First-principles data

According to r2SCAN meta-GGA, the barium copper oxide Ba4Cu2O7 (space group C2/m, No. 12) has a ΔEf of -2.05 eV/atom. According to r2SCAN meta-GGA, the zirconium platinum phosphide ZrPt5P (space group P4/mmm, No. 123) has a ΔEf of -0.85 eV/atom. At the HSE06 hybrid DFT level, the sodium lead fluoride Na2PbF6 (space group P-31m, No. 162) shows a calculated energy gap of 5.69 eV. At the r2SCAN+rVV10 level, LaOBr (space group P4/nmm, No. 129) shows a magnetic moment per atom of 0.00 μB/atom. According to HSE06 hybrid DFT, the mercury titanium oxide Hg2TiO4 (space group Fddd, No. 70) has a calculated energy gap of 3.34 eV. According to r2SCAN+U, a neutral O vacancy defect (Vac(O)) in FeIn(BO3)2 (space group R-3, No. 148) has a vacancy-induced Δμ_tot of 2 μ_B. According to DFT (PBE), ordered Cs0.5Li1.5Pt3 (space group P-31m, No. 162) has a magnetic moment per atom of 0.00 μB/atom. At the r2SCAN meta-GGA level, the scandium manganese arsenide ScMnAs (space group P-62m, No. 189) shows a ΔEf of -0.96 eV/atom. According to DFT (PBE), ThCr2Si2-type BaRh2As2 (space group I4/mmm) has a calculated energy gap of 0.00 eV. According to PBE-D3, dimethylgermanium dimethoxide (430 °C) has a saddle-point energy on oxide of 0.25 eV, a reaction energy on the oxide surface of -0.20 eV, a log₁₀ of the selectivity S for oxide of 1.04, a log10 of the dose required to coat the hole (Pa·s) of 4.96 and a log₁₀ θ (slower surface) of -0.61. According to HSE06, with the vacuum from r2SCAN+rVV10, the (110) face of thallium tantalum sulfide Tl3TaS4 (space group I-43m, No. 217) has a HSE06 ionization potential of the most stable surface of 5.90 eV and an E_vac − EC (HSE06) of 2.67 eV. At the r2SCAN+rVV10 level, the lanthanum indium telluride La4InTe3 (space group Pm-3m, No. 221) shows a crystallographic density Dx of 6.41 g cm⁻³, an energy above the convex hull of competing phases of -11 meV per atom, a cohesive energy Ec of 4.94 eV/atom and a DOS at EF of 0.34 per eV per atom. At the r2SCAN meta-GGA level, NbTc2As (space group Fm-3m) shows a volume per atom of 14.9 Å^3/atom. According to r2SCAN meta-GGA, the cerium actinium oxide Ce2Ac2O7 (space group Fd-3m, No. 227) has a volume per atom of 16.8 Å^3/atom. According to r2SCAN meta-GGA, the (010) face of thulium palladium germanide TmPdGe (space group Imm2, No. 44) has an E_surf of 1.56 J/m². According to DFT (PBE), Ba2Lu4Rh11 intermetallic (space group P-3m1, No. 164) has a ΔEf of -0.53 eV/atom.